First-principles data

Calculations on Ga2MoTi2 in P4/mbm, #127 with SCAN (remark: doubtful: it includes the strain energy of another functional's geometry) yield a formation enthalpy of -0.45 eV/atom.
With SevenNet-0 (machine-learned potential), we obtain for Rh6Ru2Cr in C2/m, #12 a formation enthalpy of 0.00 eV/atom.